Computed values

According to optB88-vdW//rev-vdW-DF2, the reaction H2* → 2 H* on Al-terminated Al3Ta(110) precovered with 17.2 Al per nm² (lateral cell area: 1.4 nm²) (remark: the same calculation in rev-vdW-DF2 missed its lab check on clean surfaces' barriers) has a reverse activation energy relative to the separately adsorbed products of 1.09 eV, an ETS − E(gas-phase reactant) of 1.11 eV and a ΔETS relative to the clean surface (gas-phase reference for both) of 0.15 eV.
At the DFT-r2SCAN level, Sn on Ge's site next to interstitial F in zinc-blende SiGe in F-43m (an ordered alloy, charge +1, C1 but nearly Cs symmetry, local vibrational mode: the 2nd highest of 5 found about its light atoms, mostly of atoms other than the defect's F) (remark: the defect has a further local mode, which wasn't calculated) shows a kinetic energy distribution (KED) fraction for one silicon atom 1.68 Å from the defect's fluorine of 0.42 and a fractional contribution to the mode kinetic energy from a Si atom in the neighbourhood of the defect of 0.12.
At the ωB97X-D3(BJ) level, the reactant complex of the gas-phase oxidative addition Ir(Me-amd)(CO)2 + N2H4 → Ir(Me-amd)(NH2)2(CO)2 (singlet; Me-amd: N,N'-dimethylacetamidinate) shows an internuclear distance R(N-N) of the bond that undergoes scission of 1.43 Å, a Mayer bond order of the N-N bond cleaved in the reaction of 1.08, an Ir–N distance for the shorter bond formed in the reaction of 3.63 Å, an iridium–nitrogen Mayer bond order for the shorter bond formed during the reaction of 0.00, an Ir–N distance for the longer bond formed in the reaction of 4.18 Å and a Mayer bond order of the longer Ir-N bond formed in the reaction of 0.00.
At the r2SCAN+rVV10 level, a single Ti adatom on Nb(110) (remark: functionals disagree on its spin) shows a nearest Nb neighbor distance in the transition-state geometry of the most favorable hop of 2.56 Å, a height above the topmost atom of the clean surface at the saddle point of the lowest-barrier hop of 1.99 Å, a net atomic charge from Bader analysis at the saddle of the easiest hop of 0.45 e and an abs(μ_spin) on the adatom (Hirshfeld, easiest-hop saddle) of 1.64 Bohr magnetons.
According to HISS, Mg on In's site next to a vacancy of In in bixbyite In2O3 in Ia-3 (on the In site with 6 O neighbours at a mean 2.18 Å and the In site with 6 O neighbours at a mean 2.19 Å, net spin 4 μB at charge +2 and 3 μB at charge +1) (remark: the same atoms are lower as another defect; the host also self-traps holes; such barriers missed their lab check, and real ones can be far lower) has a classical hole-capture energy barrier from the crossing of the configuration-coordinate curves, initial charge +1 of 0.01 eV and a Marcus barrier height for hole trapping at the defect with charge +1 of 0.01 eV.
According to transition-state theory with Eckart tunneling on r2SCAN-D4//ωB97X-D3(BJ), the gas-phase abstraction Cu(Me-amd) + H → Cu(CH3NC(CH2)NCH3) + H2 (Me-amd: N,N'-dimethylacetamidinate) (remark: not checked against measurements) has a base-10 logarithm of the limiting high-pressure rate constant k∞ in cm³ molecule⁻¹ s⁻¹ at 100 °C of -11.2, a base-10 logarithm of the limiting high-pressure rate constant k∞ in cm³ molecule⁻¹ s⁻¹ at 200 °C of -11.2, a base-10 logarithm of the limiting high-pressure rate constant k∞ in cm³ molecule⁻¹ s⁻¹ at 300 °C of -11.1 and a base-10 logarithm of the limiting high-pressure rate constant k∞ in cm³ molecule⁻¹ s⁻¹ at 400 °C of -11.0.
According to a mean-field microkinetic model on rev-vdW-DF2 (worse than guessing on published processes), a thermal ALD process for MoSi2 with a MoO2Br2 dose, then a SiH2I2 dose, on Mo/Si-terminated tetragonal MoSi2(110) (doses: 10 Pa for 2 s then 100 Pa for 10 s, with 5 s purges) (remark: this model missed its lab check; some by-products' volatility is assumed; no growth of MoSi2, with solid SiO2 favoured; that may be false, as this functional puts deposition too far uphill) has a net areal density of Mo atoms added per cycle at 100 °C of 0.00 atoms/nm², a net areal density of Si atoms added per cycle at 100 °C of 0.00 atoms/nm², a net areal density of Mo atoms added per cycle at 200 °C of 0.00 atoms/nm², a net areal density of Si atoms added per cycle at 200 °C of 0.0079 atoms/nm², a net areal density of Mo atoms added per cycle at 300 °C of 0.00 atoms/nm² and a net areal density of Si atoms added per cycle at 300 °C of 0.00 atoms/nm².
At the r2SCAN+rVV10 level, layered hexagonal AlN co-doped with 8.33 cat% Sr and 8.33 cat% Ge, held flat (fully relaxed Al40Sr4Ge4N48 supercell, one special quasi-random structure) shows an average QTAIM atomic charge of Al of 2.51 e, an average QTAIM atomic charge of Sr of 1.36 e, an average QTAIM atomic charge of Ge of 2.10 e and an average QTAIM atomic charge of N of -2.38 e.